Calculations on an In atom (bonded to 5 O; to 6 O without the defect; 2.36 Å from the defect) at an O vacancy holding one H (charge -1; as H on metal; the missing O was bonded to 3 In; nearest metals In at 1.5 Å, In at 2.1 Å, In at 2.4 Å, Zn at 2.4 Å and In at 3.6 Å) in amorphous indium-zinc oxide (2:1 In:Zn) with DFT (r2SCAN) (remark: such values missed their lab check, which had only other elements; a learned potential made the glass; it may ionize in a larger cell; metals trap two of the electrons, and in HSE06 such forms are almost never as stable as charge +1; includes a lasting rearrangement of the glass) yield a ¹¹⁵In quadrupole coupling C_Q (eQV_zz/h) of -373 MHz and a η (EFG) of 0.33.
Calculations on a surface O atom (bonded to H and Si, and to Ti of the adsorbate; level with the adsorbate-free surface's top heavy atom) beside intact adsorbed TiI4 on α-cristobalite SiO2(101) with 4.9 Q³ silanols/nm² (0.61 nm⁻² coverage) with r2SCAN on r2SCAN+rVV10 geometries yield a Bader effective charge of oxygen in the ground state of -1.50 e and a Q_Bader of O (final state, incl. core-hole charge) of -1.09 e.
Calculations on gaseous Re(CH3)F5 with ωB97X-D3(BJ) yield a dipole moment μ of 2.77 D.
Calculations on gaseous LaMe3 (name: trimethyllanthanum) with ωB97M-V//ωB97X-D3(BJ) yield a La 6s weight in the excess-electron MO of the relaxed anion of 42 %, a La 5d weight in the excess-electron MO of the relaxed anion of 26 %, a fraction of the relaxed anion's excess-electron orbital outside the occupied free-atom shells of 28 % and an RMS orbital radius of the additional electron in the relaxed negative ion of 3.1 Å.
Calculations on an O atom (bonded to 1 In, 1 Ga and 1 Zn; 3.16 Å from the defect) at interstitial H (charge -1; as a hydroxyl; nearest metals In at 2.6 Å, In at 2.6 Å, In at 2.8 Å, Zn at 3.1 Å and In at 3.2 Å) in In-Ga-Zn oxide (amorphous, 2:2:1 metal atomic ratio) with DFT (r2SCAN) (remark: such values missed their lab check; a learned potential made the glass; metals trap two of the electrons, and in HSE06 such forms are almost never as stable as charge +1; includes a lasting rearrangement of the glass) yield an oxygen-17 quadrupolar coupling C_Q of 4.42 MHz and a η (EFG) of 0.52.
Calculations on S_Ge at the (111) intrinsic stacking fault in Ge [#227] (charge state 0) with r2SCAN (VASP) yield a V_rel (far from the fault) of 6.8 Å3.
With HSE06 ΔSCF on r2SCAN+rVV10 geometries, we obtain for an N atom (in C8H25N4Sn; bonded to 2 C and Sn; accepting an H bond from O) of reacted Sn(NMe2)4 (turned into C8H25N4Sn (with H from the slab, on Hf and O)) on a-HfO2 with OH coverage of 6.7 nm⁻² (0.84 nm⁻² coverage) (remark: its lab check passed, but had no case like this; one small patch, and a learned potential made the glass; other products may be lower) a N 1s core-electron binding energy (CEBE) from the adsorbate-free substrate's vacuum level on a scale anchored to one measured line of 402.91 eV.
Calculations on the initial uptake of MoCl5 after the inhibitor butylphosphonic acid (100 Pa; a full layer wherever it stays) on bare Cu(111) as against amorphous SiO2 with 4.1 × 10¹⁴ OH/cm² (P_prec = 10 Pa) with transition-state theory on rev-vdW-DF2//r2SCAN+rVV10 (no better than guessing on published processes) (remark: this method missed its lab check on sticking probabilities; first steps on ideal surfaces, not a film's selectivity; one patch of a glass that a learned potential made; the limits are for a further step that takes 1 s or no time; the slab has a lower form; this approach missed its lab check on selectivity; uptake on Cu(111) is rough; uptake on SiO2 is rough) yield a lower limit of log10 r_uptake(Cu(111)) − log10 r_uptake(SiO2) at 250 °C of -28.3, a lower limit of log10 r_uptake(Cu(111)) − log10 r_uptake(SiO2) at 400 °C of -22.3, an orders of magnitude by which uptake on Cu(111) is faster than on SiO2 at 250 °C, upper limit of -25.0 and an orders of magnitude by which uptake on Cu(111) is faster than on SiO2 at 400 °C, upper limit of -19.4.
With HSE06-D3(BJ) on r2SCAN+rVV10 geometries, we obtain for an antiparallel bilayer of SnSe2 on ZrSe2 in AbC CbA stacking (stacking written from the bottom layer up, anion sites capitalized, lattice mismatch fully accommodated by strain) (remark: not checked against measurements; sensitive to the layer spacing, which this method didn't relax) a total energy relative to the AbC AcB stacking of 131.45 meV per unit cell.
With PBE0-D3(BJ) on r2SCAN+rVV10 geometries, we obtain for one Ne atom in BPSG oxide with atomic ratios B/Si = 3/14 and P/Si = 2/14 (simulation cell Si28B6P4O75) (remark: not checked against measurements; the glass is a bond-switching model) an E_sol (most stable site, vs. free gas, < 0 if bound, median of 5 cells) of -0.08 eV.
With HSE06 on r2SCAN+rVV10 geometries, we obtain for an unsupported 6-cation-layer Hf0.5Zr0.5O2 (100) slab cleaved from the antipolar Pbca phase (Miller indices referred to a 10.0 × 5.2 × 5.1 Å cell, alternating Hf and Zr planes, 2 O replaced by NH per 27 Å² cell on each surface) (remark: not checked against measurements; sensitive to the arrangement of H; the k-mesh can miss a band edge) an electron affinity from the bulk CBM, averaged over both surfaces of 1.36 eV.
Calculations on a defect-free In-O bonding site near the interface of an a-SiO2 film on a-InGaZnO4 (model 2) (0.4 Å into the amorphous SiO2 from interface 1, total charge 0, reaction: among the atoms of In-O + H2, a step that breaks H-H and forms In-H and O-H) with DFT (r2SCAN) (remark: one path at one site in one model; a more direct path may be much lower; not checked against measurements) yield a transition-state energy, ETS, with the bare neutral site and H2 in the gas phase as the energy zero of 1.69 eV.
Calculations on the gas-phase reaction Ru(EtCp)Me(CO)2 + NH3 → RuMe(NH2)(CO)2 + EtCpH with ωB97M-V//PBE0-D3(BJ) (remark: not checked against measurements) yield an enthalpy change of the reaction at 298 K of 224.5 kJ mol⁻¹, a reaction Gibbs energy, ΔrG, at T = 298 K and p = 1 bar of 209 kJ mol⁻¹, a reaction Gibbs energy, ΔrG, at T = 500 K and p = 1 bar of 198 kJ mol⁻¹ and a reaction Gibbs energy, ΔrG, at T = 700 K and p = 1 bar of 188 kJ mol⁻¹.
With transition-state theory on HSE06-D3(BJ)//r2SCAN+rVV10, we obtain for the ligand transfer F* + BCl3 → Cl* + BFCl2, which hands Cl to a top Al atom (originally bonded to 6 F) on sixfold-coordinated site on the α-AlF3 (01-12) surface (A = 1.92 nm² per surface cell) (remark: r2SCAN+rVV10 missed its lab check on barriers; a lower path may exist) a log10 of the rate of passing over the activation barrier in s⁻¹ per available site, gas reactant at 1 Torr, 150 °C of 1.3, a log10 of the rate of passing over the activation barrier in s⁻¹ per available site, gas reactant at 1 Torr, 250 °C of 1.1 and a log10 of the rate of passing over the activation barrier in s⁻¹ per available site, gas reactant at 1 Torr, 350 °C of 1.0.
Calculations on the reaction (CH3)3CNH2* → CH3C(CH2)(CH3)NH2* + H* on N/Ti-terminated TiN(100) with harmonic transition-state theory on optB88-vdW//rev-vdW-DF2 (remark: the same calculation in rev-vdW-DF2 missed its lab check on barriers) yield a log10(kf/s⁻¹) at 200 °C of -1.9, a log10(kf/s⁻¹) at 300 °C of 0.5, a log10(kf/s⁻¹) at 400 °C of 2.2, a log10(k_rev/s⁻¹) at 300 °C, per site at unit coverages of 6.8 and a base-10 logarithm of the reactive sticking coefficient at 300 °C of -6.8.
Calculations on the gas-phase dissociation AlF3(SMe2) → AlF3 + Me2S with B2GP-PLYP-D3(BJ)//ωB97X-D3(BJ) (remark: not checked against measurements) yield a BDE at 0 K of 1.30 eV.
Calculations on gaseous CH3C(NH)NH2 (10 Pa in 100 Pa of N2) with unimolecular rate theory on r2SCAN-D4//PBE0-D3(BJ) (remark: the same calculation in ωB97M-V missed its lab check on main-group rates; faster routes may be missing) yield a lg(k/s⁻¹) at 100 °C, total for one-step unimolecular decomposition of -23.7, a lg(k/s⁻¹) at 200 °C, total for one-step unimolecular decomposition of -15.9, a lg(k/s⁻¹) at 300 °C, total for one-step unimolecular decomposition of -10.9, a lg(k/s⁻¹) at 400 °C, total for one-step unimolecular decomposition of -7.2 and a decomposition temperature at a total one-step unimolecular rate of 0.01 s⁻¹ of 610 °C.
Calculations on a (1 0 0) slab of Al2Au [#225] (fluorite-type structure, 18.0 Å slab, with a stepped cut in a cell of 4.25 × 8.49 Å, for the Al atom 1.19 Å below the outermost atom) with DFT (r2SCAN) yield a net Bader charge of 0.90 e and a minimum Al-Au distance of 2.561 Å.
With rev-vdW-DF2, we obtain for pseudomorphic Pd/Zr(0001) (remark: the same calculation in r2SCAN+rVV10 missed its lab check on wetting) a wetting energy per atom for monolayer 1 (relative to unstrained bulk metal, negative if wetting is favorable) of -1.04 eV, a formation energy per atom of monolayer 2 relative to the unstrained bulk metal of 0.65 eV, a formation energy per atom of monolayer 3 relative to the unstrained bulk metal of 0.34 eV, a first-monolayer wetting energy per unit area relative to the bulk metal (negative = wetting) of -1.87 J/m², an adsorption energy per atom of the first monolayer, free-atom reference (positive = exothermic) of 5.06 eV and a burial energy per atom of the first monolayer, below the substrate's top layer of 0.39 eV.
With ωB97X-D3(BJ), we obtain for gaseous CHI⁺ (doublet, cation of: iodomethylene) a vibrational zero-point energy of 0.295 eV.
Calculations on an isolated pair of neutral Br and Os atoms (lowest electronic state found, head-on collision, by centre-of-mass energy) with scalar-relativistic r2SCAN (remark: not checked against measurements) yield an internuclear separation at closest approach for E = 300 eV of 0.926 Å, an internuclear separation at closest approach for E = 1000 eV of 0.685 Å and an internuclear separation at closest approach for E = 3000 eV of 0.507 Å.
Calculations on fcc Pb with RPBE (remark: not checked against measurements; the lattice has imaginary phonons at 295 K in one or more functionals) yield a Fermi surface area (both spin channels included) of 34.9 Å⁻², an average Fermi velocity of 13.5 ×10⁵ m/s and an electronic density of states at the Fermi energy, N(EF) of 0.546 states/(eV atom).
With optB88-vdW//rev-vdW-DF2, we obtain for CH3C(C)NC adsorbed on the Al/Co-terminated CoAl(110) surface (remark: the same calculation in rev-vdW-DF2 missed its lab check; the program warned about an electronic state) a ΔE_form with CH4, NH3 and H2 gases as the energy reference of 4.60 eV.
With LAK on r2SCAN geometries, we obtain for a Ga atom (bonded to 4 O; 3.95 Å from the defect) at interstitial H (charge -1; as H on metal; nearest metals Ga at 1.7 Å, Ga at 1.8 Å, Ga at 2.5 Å, In at 2.8 Å and Ga at 3.2 Å) in amorphous InGaZnO4 (cooled at 270 K/ps) (remark: such values missed their lab check; a learned potential made the glass; usually not the lowest form at this charge; includes a lasting rearrangement of the glass) a ⁷¹Ga QCC (C_Q) of 20.9 MHz.
Calculations on shear displacement by [010] across the (001) plane in Ga2O3 [#12] (0.72 Å separation of the atomic planes across the slip cut, lattice constants a > c > b) with PBEsol on r2SCAN geometries (remark: not checked against measurements) yield an unstable stacking energy, atoms relaxed laterally as well as along the fault normal of 517 mJ/m².
With hybrid DFT (HSE06), we obtain for Os substituting for W in free-standing monolayer 2H-WSe2 (remark: such values missed their lab check) a (2+/+) charge transition level above the VBM of -0.07 eV, a (2+/+) charge transition level below the CBM of 2.15 eV, a vacuum-referenced (+2/+1) charge transition level of -5.55 eV, a (+/0) charge transition level above the VBM of 0.69 eV, a (+/0) charge transition level below the CBM of 1.39 eV and a vacuum-referenced (+1/0) charge transition level of -4.79 eV.
Calculations on an O atom (bonded to 2 In and 1 Ga; 2.92 Å from the defect) at interstitial H (charge -1; as H on metal; nearest metals In at 1.7 Å, Zn at 1.9 Å, Ga at 2.3 Å, Ga at 2.9 Å and In at 3.3 Å) in In-Ga-Zn oxide (amorphous, 1:3:2 metal atomic ratio) with DFT (r2SCAN) (remark: such values missed their lab check; a learned potential made the glass; usually not the lowest form at this charge) yield an oxygen-17 quadrupolar coupling C_Q of 3.05 MHz and a η (EFG) of 0.87.
With B2GP-PLYP-D3(BJ)//ωB97X-D3(BJ), we obtain for the gas-phase dissociative ionization e⁻ + GeCl3(NHMe) → GeCl3⁺ + NHMe + 2 e⁻ (remark: not checked against measurements) a thermochemical onset at 0 K of 11.82 eV.
With HSE06-D3(BJ)//r2SCAN+rVV10, we obtain for the reaction N-SiH2(NEt2)* + NH2 → N-SiH(NEt2)* + NH3 (hydrogen abstraction by a radical; following N-H* + SiH2(NEt2)2 → N-SiH2(NEt2)* + HNEt2; the grafted Si is bonded to one NH of the surface) on (0001)-oriented beta-Si3N4 with surface concentrations of 6.0 NH2/nm2 and 6.0 NH/nm2 (lateral cell size 1.50 nm²) a lowest unoccupied orbital energy of the slab on the vacuum scale after the step, once any gaseous product has left of -1.54 eV.
Calculations on P6_3mc ZnO with a substitutional Al_Zn concentration of 8.8×10²⁰ cm⁻³ (2.08% of Zn sites) (neutral dopants in a periodic supercell, undoped r2SCAN lattice parameters, without SOC) with HSE06 on r2SCAN geometries (remark: not checked against measurements) yield a n/ND of 1 and a calculated energy gap of the pure host crystal of 2.513 eV.
Calculations on a Co-for-Ti substitution in cubic TiSrO3 [#221] with DFT (r2SCAN) yield a m_loc(Co), q = +2, PAW-sphere projection of 1.61 μB, a m_loc(Co), q = +1, PAW-sphere projection of 1.38 μB, a m_loc(Co), q = 0, PAW-sphere projection of 0.88 μB, a m_loc(Co), q = -2, PAW-sphere projection of 2.66 μB and a m_loc(Co), q = -3, PAW-sphere projection of 2.35 μB.
With ωB97X-D3(BJ), we obtain for gaseous AgCl(N2) (name: chloro(dinitrogen)silver) a stockholder (Hirshfeld) charge on Ag of 0.33 e, a stockholder (Hirshfeld) charge on Cl of -0.43 e and a Hirshfeld charge on the dinitrogen ligand of 0.11 e.